Computed values

Q: What does HSE give for the (11-20) surface of Ga3AlP3Sb (space group R3m) (7.9 Å film)?
A: The calculated band gap is 1.56 eV.

Q: What does HSE give for Tl2RuCl2Br4 (space group No. 12)?
A: The calculated band gap is 1.07 eV.